Mo substituting for Ni at the Σ3 (111)[1-10] symmetric tilt grain boundary in CsCl-type NiAl, most stable site, one solute atom per 0.57 nm²; r2SCAN; closest Mo-Al separation at the solute atom 2.55 angstrom; closest Mo-Ni separation at the solute atom 2.76 angstrom; Bader charge of the Mo solute -2.24 e; Hirshfeld spin moment of the Mo solute 0.00 μB; Voronoi volume of the Mo solute 12.7 Å^3